Crystal, Symmetry, Case, Method, Remark, ΔE relative to the Amm2 configuration [meV atom⁻¹]
Al₃GaSbPAs₂, "Imm2, No. 44", "100% unlike-species pairs, Imm2 ordering", AM05, doubtful: it includes the strain energy of another functional's geometry, 9.324
Hg₂Cd₂SeTe₃, "Cm, No. 8", -, HSE, doubtful: it includes the strain energy of another functional's geometry, -0.014
LiPdSr₂As₂, "Pmma, No. 51", -, r²SCAN, doubtful: it includes the strain energy of another functional's geometry, 27.13
Ga₂InBP₄, "P1, No. 1", -, PET-OMAD-S (machine-learned potential), -, -10.67
SnGa₂Pd₃Sr₃, "Ima2, No. 46", -, optB88-vdW, doubtful: it includes the strain energy of another functional's geometry, -6.537
Al₃GaP₂As₂, "C2, No. 5", -, r²SCAN, -, -0.037
Pb₃CdSSe₃, "Amm2, No. 38", Pm-type ordering, MS2, doubtful: it includes the strain energy of another functional's geometry, -7.692
NaLi2Ba3SbBi2, Ima2, -, vdW-DF, doubtful: it includes the strain energy of another functional's geometry, 2.061
NiPdPtFe₅, "Immm, No. 71", -, r²SCAN, doubtful: it includes the strain energy of another functional's geometry, 0.570
GeSn3TeSe3, Immm, -, GGA-PBEsol, "doubtful: the cells may differ in a second way, such as a distortion that only some of them made, so their differences needn't come from the stated change", 1.080
CoFeY₂Ge₄, "C2, No. 5", C2-type ordering, SevenNet-0 (machine-learned potential), "doubtful: the cells may differ in a second way, such as a distortion that only some of them made, so their differences needn't come from the stated change", 2.583
Al₃NiPt₂Zr₂Hf, "Ima2, No. 46", -, SevenNet-l3i5 (machine-learned potential), "doubtful: the cells may differ in a second way, such as a distortion that only some of them made, so their differences needn't come from the stated change", -5.914
CrMo₂WC₄, "Cm, No. 8", -, HSE, doubtful: it includes the strain energy of another functional's geometry, -2.151
Au₂VNb₃, "C2/m, No. 12", -, HISS, doubtful: it includes the strain energy of another functional's geometry, -0.248
Ir₂Ti₄Si₃Ge, "Imma, No. 74", -, r2SCAN+SOC, doubtful: it includes the strain energy of another functional's geometry, 3.842
PtIrRu₄W₂, "C2, No. 5", C2-type ordering, SG4, doubtful: it includes the strain energy of another functional's geometry, -2.363